Q: What does rev-vdW-DF2 give for the reaction HCOOH* → HCO* + OH* on Ir(111) precovered with 1.2 (EtCp) per nm² (lateral cell area: 1.61 nm²) (remark: not checked against measurements)?
A: The surface reaction energy ΔE, each adsorbate in its own cell is 0.00 eV.

Task: estimate the RPBE//r²SCAN+rVV10 result for the reaction C2H5* + H* → C2H6(g) (recombinative desorption) at two top atoms that face each other across a trough (Ga-C2H5 and N-H) on otherwise clean GaN(10-10) (1.32 nm² cell) (remark: not checked against measurements).
Answer: reaction energy with products at infinite separation 0.47 eV, E_rxn, adsorbed final state, no desorption 0.67 eV and desorption energy of the gas-phase product -0.20 eV

Task: estimate the ωB97M-V//r²SCAN+rVV10 result for the ligand transfer F* + AlCl(CH3)2 → Cl* + AlF(CH3)2, which hands Cl to a top Al atom (originally bonded to 5 F; already with 1 Cl in place of as many F) on fivefold-coordinated site on the α-AlF3 (01-12) surface (A = 1.92 nm² per surface cell) (remark: not checked against measurements; other bonds change too; the ligand ends on another atom).
Answer: energy of the separated products relative to the most strongly bound state found 2.82 eV

Q: What does HSE06-D3(BJ)//r²SCAN+rVV10 give for the reaction O-AlMe(OiPr)* + H2O → O-Al(OH)(OiPr)* + CH4 (co-reactant's ligand exchange; following O-H* + AlMe2(OiPr) → O-AlMe(OiPr)* + CH4; the grafted Al is bonded to one O and one OH of the surface) on hydroxyl-terminated α-Al2O3(0001), 15.3 bridging OH per nm² (lateral cell area of 1.37 nm²) (remark: not checked against measurements)?
A: The reaction energy at the most stable site found, from separated reactants to separated products is -1.63 eV.

Task: estimate the RPBE//rev-vdW-DF2 result for breakdown of Hf(NH2)F3 already adsorbed on Hf/N-terminated HfN(100) into HfF3* and NH2* (remark: this method puts whole depositions too far uphill).
Answer: surface reaction energy ΔE, each adsorbate in its own cell 0.68 eV

Q: What does rev-vdW-DF2 give for CH3F(ads) → CH3(ads) + F(ads) on clean Si-terminated ZrSi2(021), axes c < a < b (remark: not checked against measurements)?
A: The surface reaction energy ΔE, each adsorbate in its own cell is -2.65 eV.

Task: estimate the optB88-vdW//rev-vdW-DF2 result for the reaction Ta((CH3)3CN)(N(CH3)2)N* + H* → Ta((CH3)3CN)N* + HN(CH3)2* on N-terminated ε-TaN(10-11) (remark: this method puts whole depositions too far uphill).
Answer: surface reaction energy ΔE, each adsorbate in its own cell 0.99 eV

Task: estimate the rev-vdW-DF2 result for the reaction Ni(CH3CH(CH2)CH3)Cl* → Ni(CH3C(CH2)CH3)Cl* + H* on Al-terminated Ni2Al3(10-11) (remark: this method puts whole depositions too far uphill).
Answer: surface reaction energy ΔE, each adsorbate in its own cell -0.11 eV

Q: What does rev-vdW-DF2 on r²SCAN+rVV10 geometries give for the reaction Si-O + CH3OH → Si-OCH3 + H-O of one molecule with one Si-O bond in glassy La2Si2O7 (average of 3 typical bonds) (remark: the same calculation in r2SCAN+rVV10 missed its lab check on reaction energies; a learned potential made the glass; the search is unsure in glasses with a metal)?
A: The overall reaction energy from the free gas molecule and guest-free glass to the product (negative if downhill) is 1.44 eV.

Task: estimate the optB88-vdW//rev-vdW-DF2 result for the reaction N2H4* → NH2NH* + H* on Rh(111) precovered with 1.9 (MeCp) per nm² (1.57 nm² cell) (remark: not checked against measurements).
Answer: surface reaction energy ΔE, each adsorbate in its own cell -0.31 eV

Task: estimate the RPBE//rev-vdW-DF2 result for the surface reaction CHC(ads) → CH(ads) + C(ads) on the Si/Ti-terminated (131) face of C54-TiSi2 (lattice parameters a < b < c) (remark: not checked against measurements; the surface itself rearranges).
Answer: surface reaction energy ΔE, each adsorbate in its own cell 0.20 eV

Q: What does HSE06-D3(BJ)//r²SCAN+rVV10 give for the ligand transfer F* + NbCl5 → Cl* + NbFCl4, which hands Cl to a top Hf atom (originally bonded to 5 F and 3 O) on fluorinated (-111) surface of monoclinic HfO2 with 18.3 F atoms per nm² (A = 1.31 nm² per surface cell) (remark: not checked against measurements; the product has a lower form; the starting site has a lower form; the surface is metastable, as it has a lower form)?
A: The energy of the separated products relative to the most strongly bound state found is 1.83 eV.

Q: What does optB88-vdW//rev-vdW-DF2 give for the reaction Al(hfac)Cl* → Al(hfac)* + Cl* on Al/Cu-terminated η2-CuAl(001) (axes b < c < a) (hfac: hexafluoroacetylacetonate) (remark: this method puts whole depositions too far uphill)?
A: The surface reaction energy ΔE, each adsorbate in its own cell is 0.50 eV.

Task: estimate the optB88-vdW//rev-vdW-DF2 result for dissociation of adsorbed AlH(CH3)2 into Al(CH3)2* and H* on Al-terminated RuAl(100) bearing 1.9 PF3 per nm² (lateral cell area: 1.07 nm²) (remark: this method puts whole depositions too far uphill; it may split as it lands).
Answer: surface reaction energy ΔE, each adsorbate in its own cell 0.50 eV

Q: What does r²SCAN+rVV10 give for the ligand transfer O* + SF4 → O-SF3* + F*, which hands F to a top Co atom (originally bonded to 5 O) on adsorbate-free CoO(100) (A = 1.42 nm² per surface cell) (remark: not checked against measurements; includes a rearrangement of the surface; other bonds change too)?
A: The energy change of reaction from isolated reactants to product, best site found is -1.60 eV.

Q: What does rev-vdW-DF2//r²SCAN+rVV10 give for the etch step (*Ge)(*GeF)(*Si)SiF → (*Ge)(*Si)SiF2 + *Ge (F moving from its neighbour; once the site has reacted with 1 F2) on adsorbate-free Si0.5Ge0.5(100)-p(2×2) (buckled dimers) (1.22 nm² slab model) (remark: not checked against measurements; one random arrangement of the alloy)?
A: The reaction energy is -0.02 eV.